First-principles data

Formula; Space group; Case; Method; Remark; Result
*CH₃C(CH₂)OH → *CH₃C(CH)OH + *H over Ir(111); -; -; harmonic transition-state theory on optB88-vdW//rev-vdW-DF2; the same calculation in rev-vdW-DF2 missed its lab check on barriers; "log10 of the forward rate constant in s⁻¹ (200 °C) 7.8; log10 of the forward rate constant in s⁻¹ (300 °C) 8.8; log10 of the forward rate constant in s⁻¹ (400 °C) 9.5; log10 of the backward rate constant in s⁻¹ (300 °C, per site at unit coverages) 7.7; log10 of the reaction probability per collision from the gas (300 °C) 0.0"
the reaction ScCl3* → ScCl2* + Cl* on Al/Sc-terminated Al3Sc(111); -; -; optB88-vdW//rev-vdW-DF2; this method puts whole depositions too far uphill; reaction energy (each species adsorbed separately) 0.69 eV
gas-phase reaction ScCp2(NCO) → ScCp2 + NCO; -; -; a collision-limit estimate on PBE0-D3(BJ); not checked against measurements; "log10 of an upper bound on the high-pressure rate constant in s⁻¹ (200 °C) -34.1; log10 of an upper bound on the high-pressure rate constant in s⁻¹ (300 °C) -24.9; log10 of an upper bound on the high-pressure rate constant in s⁻¹ (400 °C) -18.4"
Mn at the Σ7 (111) twist grain boundary in fcc Cu; -; sitting substitutionally on Cu positions, solute excess counted as 2.58 solute atoms per nm²; r2SCAN + Landauer transport; "this method missed its lab check on pure metals' clean boundaries; the solute changed the boundary's structure; the functionals differ widely on the added resistance; what a magnetic solute adds depends strongly on the functional; may not be converged"; "specific resistance added to the clean boundary's 0.056 fΩ m²; specific resistance 0.160 fΩ m²; mean electron reflection probability 15.2 %; Landauer conductance per area 0.9465 ×10¹⁵ S/m²"
Si–O bond cleavage by HF in the low-k organosilicate cluster model Si(CH₃)(OH)₂-OSi(OH)₃ in aqueous solution; -; with 3 extra explicit water molecules and 1 M etchant, via an associative route; ωB97M-V/C-PCM//B3LYP-D4; this method missed its lab check; "Gibbs energy barrier at 25 °C (largest rise from the reactants or any minimum reached first) 79.9 kJ/mol; log10 of the Eyring rate per bond in s⁻¹ (25 °C, 1 mol/L of etchant) -1.2"
cubic AlMo₃; Pm3̄n; interstitial nitrogen; LAK + defect scattering theory; not checked against measurements; residual resistivity in the dilute limit 37.1 μΩ cm per at.%
Pt_6/ML-WS₂ (ML = monolayer); -; without surface reaction; HSE06+D3(BJ)//r2SCAN+rVV10; "the same calculation in r2SCAN+rVV10 missed its lab check; the program warned about an electronic state"; energy of the heaped or upright form less the flat-lying form -1.20 eV
F⁻-induced Si–N bond scission in SiF₃-N(SiH₃)₂ (a cluster representing silicon nitride) in water; -; with 3 extra explicit water molecules and 1 M etchant, via an associative route; ωB97M-V/C-PCM//B3LYP-D4; this method missed its lab check; "Gibbs energy of the reactant complex relative to the separated reactants (25 °C) 45.3 kJ/mol; Gibbs energy of the first intermediate relative to the separated reactants (adduct, 25 °C) -31.4 kJ/mol; Gibbs energy of the second transition state relative to the separated reactants (Si-O forms, 25 °C) -16.0 kJ/mol; Gibbs energy of the second intermediate relative to the separated reactants (adduct, 25 °C) -22.6 kJ/mol; Gibbs energy of the third transition state relative to the separated reactants (3 H transfers, 25 °C) 28.8 kJ/mol; Gibbs energy of the third intermediate relative to the separated reactants (adduct, 25 °C) -40.0 kJ/mol"
gas-phase ion-pair formation e⁻ + MoCp(allyl)(CO)2 → MoCp(CO)2⁺ + allyl⁻ + e⁻; -; -; r2SCAN-D4//ωB97X-D3(BJ); "not checked against measurements; a ground state's spin is unsure"; thermochemical threshold energy at 0 K 9.88 eV
clean Si(001)-(2×1) with a top layer of Ge; -; "reaction C (second layer) + Ge (top layer) → C (top layer) + Ge (second layer) (direct exchange between the top two layers; the two bonded atoms swap places directly, with no adatom or vacancy to help), cell cross-section 2.36 nm² parallel to the surface"; RPBE//r2SCAN+rVV10; not checked against measurements; "activation barrier 2.23 eV; reverse barrier 1.94 eV"
amorphous InGaZnO4 of low density (4.75 g/cm³); -; "O atom (bonded to 2 In and 1 Ga; 3.57 Å from the defect) at an O vacancy holding two H (charge 0; as two H on metals; the missing O was bonded to 1 In, 1 Ga and 1 Zn; nearest metals Ga at 2.0 Å, Zn at 2.2 Å, In at 2.2 Å, Ga at 3.0 Å and Zn at 3.7 Å)"; DFT (r2SCAN); "such values missed their lab check; a learned potential made the glass"; "quadrupole coupling C_Q of ¹⁷O 5.54 MHz; field-gradient asymmetry η 0.07"
clean (110) facet of W; -; "(tert-butylimido)tris(dimethylamido)tantalum adsorbed on a full inhibitor layer of aniline (bound by aniline → C6H6N* + ½ H2; 2.0 per nm²), less one molecule per cell,, cell footprint 1.48 nm²"; transition-state theory on optB88-vdW//r2SCAN+rVV10; "not checked against measurements; with estimated vibrations"; "Arrhenius activation energy of molecular desorption (250 °C) 2.19 eV; log10 of the rate constant of molecular desorption in s⁻¹ (150 °C) -2.3; log10 of the rate constant of molecular desorption in s⁻¹ (250 °C) 2.7; log10 of the rate constant of molecular desorption in s⁻¹ (350 °C) 6.1"
gaseous ScH2(OH)⁺; -; doublet, rearranged, cation of: dihydrido(hydroxo)scandium; ωB97X-D3(BJ); -; "zero-point energy 0.728 eV; lowest harmonic wavenumber 185 cm-1; highest harmonic wavenumber 4017 cm-1"
the gas-phase reaction CH3NC(CH3)NCH2 → CH3CNCH3 + CH2N; -; -; a collision-limit estimate on CCSD(T)//PBE0-D3(BJ) with Lindemann falloff; not checked against measurements; log10 of an upper bound on the rate constant in s⁻¹ (300 °C, in 100 Pa of N2) -9.0
single Rh adatom at an A-type step on Rh(111) with Ti in every other edge site; -; -; transition-state theory on PBEsol; "the same calculation in r2SCAN+rVV10 missed its lab check on barriers; the added element's arrangement is assumed"; "rate per path of hopping on the terrace (25 °C) 2.1e+08 s⁻¹; rate per path of hopping on the terrace (100 °C) 1.4e+09 s⁻¹; rate per path of hopping on the terrace (250 °C) 1.1e+10 s⁻¹; rate per path of hopping on the terrace (400 °C) 3.7e+10 s⁻¹"
substitutionally doped TiO₂ (α-PbO₂ prototype, 8 formula units) with Lu occupying 1 of the Ti sites and F occupying 1 of the O sites; -; fully optimized lattice, most stable atomic arrangement found; DFT (LDA); "the same calculation in r2SCAN+rVV10 missed its lab check; these methods wrongly put other TiO2 phases below rutile; the α-PbO2-type cell's phonons weren't tested"; energy relative to the rutile phase -34.8 meV per formula unit
amorphous In-Ga-Zn oxide (In:Ga:Zn = 3:1:2); -; "O atom (bonded to 1 In, 1 Ga and 2 Zn; 3.41 Å from the defect) at an O vacancy holding one H (charge +1; as H on metal; the missing O was bonded to 3 In and 1 Ga; nearest metals In at 2.0 Å, In at 2.2 Å, In at 2.3 Å, Ga at 2.8 Å and Zn at 3.2 Å)"; HSE06 on r2SCAN geometries; "such values missed their lab check; a learned potential made the glass"; quadrupole coupling C_Q of ¹⁷O -3.62 MHz
intermediate of the gas-phase reaction Hf(CH3O)(MeCp)2(CH3) + cyclo[OSiH2OSiH2] → Hf(OSiH2OSiH2OCH3)(MeCp)2(CH3); -; "singlet, with both the old and the new bonds; second reactant: a molecular model of a siloxane ring of two Si; surface modeled: silica"; ωB97X-D3(BJ); -; "Hf-O distance (bond that the reaction breaks) 2.28 Å; Hf-O Mayer bond order (bond that the reaction breaks) 0.35; Si-O distance (bond that the reaction breaks) 1.77 Å; Si-O Mayer bond order (bond that the reaction breaks) 0.75; Hf-O distance (bond that the reaction forms) 2.19 Å; Hf-O Mayer bond order (bond that the reaction forms) 0.39"
alpha-Al2O3; R-3c; C on Al's site next to interstitial O, charge +2, C1 symmetry, local vibrational mode: the 2nd highest of 5; DFT (r2SCAN); -; "share of the mode's kinetic energy (on the defect's C) 0.70; share of the mode's kinetic energy (on an O 1.37 Å from the defect's C) 0.12; share of the mode's kinetic energy (on an O 1.40 Å from the defect's C, the higher in share of 2 such) 0.05; share of the mode's kinetic energy (on an O 1.40 Å from the defect's C, the lower in share of 2 such) 0.04; share of the mode's kinetic energy (on the defect's O) 0.04; angle of the motion from the c axis (for the defect's C) 74 degrees"
CCHCHC(O)CHC* + O* -> CCHC(O)CHCC* + OH* on Mo (110); -; -; optB88-vdW//rev-vdW-DF2; the same calculation in rev-vdW-DF2 missed its lab check; activation barrier from the separately adsorbed reactants 2.05 eV
polar o-phase (Pca21) ZrO₂ containing uncompensated O vacancies at a site concentration of 6.25%; -; Zr₃₂O₆₀ cell at its equilibrium lattice parameters; r2SCAN+rVV10; -; "density 5.989 g/cm³; effective polar phonon frequency 317 cm-1"
wurtzite GaN with Yb on 16.7% of the cation sites; -; stress-free, one quasi-random Ga40Yb8N48 cell; r2SCAN+rVV10; -; "effective coordination number of Ga 4.0; mean bond length of Ga 1.957 Å; effective coordination number of Yb 4.0; mean bond length of Yb 2.174 Å; effective coordination number of N 3.8; mean bond length of N 1.976 Å"
hexagonal Ir₃LaGe₂; P6/mmm; cell and coordinates from the r²SCAN meta-GGA; r2SCAN + Boltzmann transport with a constant mean free path; "this method missed its lab check; so anisotropic that a polycrystal's value can lie far from the mean"; "ordinary weak-field Hall coefficient at 295 K (negative if electron-like) (field along a) 2.61 ×10⁻¹⁰ m³/C; ordinary weak-field Hall coefficient at 295 K (negative if electron-like) (field along c) -12.0 ×10⁻¹⁰ m³/C; ordinary weak-field Hall coefficient at 295 K (negative if electron-like) (averaged over directions) -2.25 ×10⁻¹⁰ m³/C"
amorphous In-Zn-O with In:Zn = 1:1; -; "In atom (bonded to 6 O; 2.47 Å from the defect) at interstitial H (charge -1; as a hydroxyl; nearest metals Zn at 2.3 Å, In at 2.5 Å, In at 2.6 Å, In at 2.8 Å and In at 2.8 Å)"; DFT (r2SCAN); "not checked against measurements; a learned potential made the glass; metals trap two of the electrons, and in HSE06 such forms are almost never as stable as charge +1; includes a lasting rearrangement of the glass; without the cell's charged background, about 0.2 eV higher per unit of positive charge; with the core hole its sign may differ"; "initial-state In 1s binding-energy shift (relative to its element's mean in the defect-free film) 0.23 eV; initial-state In 1s binding-energy shift (relative to the same atom without the defect) 0.19 eV"